BrHIY (P-6m2, hexagonal), neutral iodine vacancy (V_I), 32-atom supercell by r2SCAN50 → calculated energy separation between the highest filled and lowest empty states 3.257 eV, total magnetization of the cell 1 μ_B, max. atomic spin moment ms 0.133 μ_B
cuprite (Cu2O), rhenium at the copper position (Re_Cu), 1 in every 16 substituted by r2SCAN+SOC → calculated energy separation between the highest filled and lowest empty states 0.161 eV
CsIrO4Rb2 (I-4m2, tetragonal) by GW (G0W0 from r2SCAN) → calculated energy separation between the highest filled and lowest empty states 2.173 eV
LiNaTe2Zn (P3m1, trigonal), mercury at the sodium position (Hg_Na), 1 in every 9 substituted by LDA → calculated energy separation between the highest filled and lowest empty states 0.000 eV
AlAs6In6P (Imm2, orthorhombic), silicon at the arsenic position (Si_As) (site 3 of 3), 1 in every 12 substituted by BLYP → calculated energy separation between the highest filled and lowest empty states 0.000 eV
In2PSb (Pm), Pb substituting for In (site 4 of 6), 1 in 12 by r2SCAN+rVV10 → calculated energy separation between the highest filled and lowest empty states 0.000 eV
Ge11Sn (P-4m2, tetragonal), boron at the germanium position (B_Ge) (site 1 of 6), 1 in every 44 substituted by GFN1-xTB (tight binding) → calculated energy separation between the highest filled and lowest empty states 0.000 eV
CaO5V2 (P21/m, monoclinic), lithium at the calcium position (Li_Ca), 1 in every 4 substituted by HSE06 → calculated energy separation between the highest filled and lowest empty states 0.000 eV
MnTeMoO6, N substituting for O (3-fold site) in a sheet, 1 in 24 by HSE03 (remark: not the ground state) → calculated energy separation between the highest filled and lowest empty states 1.069 eV, total magnetization of the cell 19 μ_B, max. atomic spin moment ms 4.348 μ_B
Al2Ga4N5P (Cm, monoclinic), sulfur at the phosphorus position (S_P), 1 in every 6 substituted by PBEsol → calculated energy separation between the highest filled and lowest empty states 0.000 eV
Hf3PtS4Se4 (Cm, monoclinic), neutral selenium vacancy (V_Se) (site 3 of 4), 24-atom supercell by r2SCAN+D3(BJ) → calculated energy separation between the highest filled and lowest empty states 0.094 eV
InN6Sc2Y3 (Cm, monoclinic), lead at the yttrium position (Pb_Y) (site 2 of 3), 1 in every 6 substituted by optB86b-vdW → calculated energy separation between the highest filled and lowest empty states 0.000 eV
ordered In0.25Ga0.75P0.25Sb0.75 (P1, triclinic), arsenic at the antimony position (As_Sb) (next to 3 Ga and 1 In), 1 in every 12 substituted by r2SCAN+D3(BJ)-ATM → calculated energy separation between the highest filled and lowest empty states 0.000 eV
LaS2 (Pnma, orthorhombic), antimony at the sulfur position (Sb_S) (site 2 of 3), 1 in every 32 substituted by LDA → calculated energy separation between the highest filled and lowest empty states 0.000 eV
chalcostibite CuSbS2 (Pnma), W substituting for Cu, 1 in 8 by OFR2 → calculated energy separation between the highest filled and lowest empty states 0.000 eV
AsCuSe2 (Pnma, orthorhombic), neutral native copper interstitial (Cu_i), 32-atom supercell by r2SCAN+D3(BJ) → calculated energy separation between the highest filled and lowest empty states 0.000 eV
Cs2CaSe2 (C2/c), P substituting for Se, 1 in 12 by vdW-DF2 → calculated energy separation between the highest filled and lowest empty states 0.484 eV
ordered GeSb2S0.5Te3.5 (Cm, monoclinic), neutral tellurium vacancy (V_Te) (site 5 of 7), 42-atom supercell by rVV10 → calculated energy separation between the highest filled and lowest empty states 0.043 eV
ordered Sn0.375Ge0.3125Si0.3125 (P3m1, trigonal), indium at the germanium position (In_Ge) (site 1 of 5), 1 in every 15 substituted by HSE06 → calculated energy separation between the highest filled and lowest empty states 0.000 eV
OSbYZn (P4/nmm, tetragonal) by PBEsol → calculated energy separation between the highest filled and lowest empty states 0.180 eV
AlAs4In6Sb3 (Cm, monoclinic), magnesium at the indium position (Mg_In) (site 3 of 6), 1 in every 18 substituted by vdW-DF2 → calculated energy separation between the highest filled and lowest empty states 0.000 eV
2H-WSe2 (P63/mmc), C substituting for Se, 1 in 16 by LDA → calculated energy separation between the highest filled and lowest empty states 0.169 eV
CdTe7Zn6 (R3m, rhombohedral), neutral zinc vacancy (V_Zn) (site 5 of 6), 42-atom supercell by LDA → calculated energy separation between the highest filled and lowest empty states 0.000 eV
In4Ga2P3As3 (Pm), neutral In vacancy (site 3 of 4), 24-atom cell by BLYP → calculated energy separation between the highest filled and lowest empty states 0.000 eV
PdSiZr (Pnma, orthorhombic), neutral silicon vacancy (V_Si), 24-atom supercell by r2SCAN → calculated energy separation between the highest filled and lowest empty states 0.000 eV
Cl6MnSnTl2 (R-3, rhombohedral), gallium at the manganese position (Ga_Mn), 1 in every 4 substituted by PBEsol (remark: not the ground state; doubtful: the moment doesn't fit the electron count, so bands are partly filled on this k-mesh) → calculated energy separation between the highest filled and lowest empty states 0.000 eV
epsilon-FeSi by LDA → calculated energy separation between the highest filled and lowest empty states 0.120 eV
AlAs2B4P3 (R3m, rhombohedral), nitrogen at the arsenic position (N_As) (4-fold site), 1 in every 14 substituted by PBEsol → calculated energy separation between the highest filled and lowest empty states 0.000 eV
Ga7NiSb8 (P-4m2), far pair by TM → calculated energy separation between the highest filled and lowest empty states 0.000 eV
CrF4Sr (I4/mcm, tetragonal), neutral chromium on the strontium site (Cr_Sr), 24-atom supercell by TASK → calculated energy separation between the highest filled and lowest empty states 1.041 eV
HfIr2Mg (P4/mmm, tetragonal), cadmium at the magnesium position (Cd_Mg), 1 in every 8 substituted by rVV10 → calculated energy separation between the highest filled and lowest empty states 0.000 eV
ordered In0.5Al1.5BAs3 (P1, triclinic) by LDA → calculated energy separation between the highest filled and lowest empty states 0.000 eV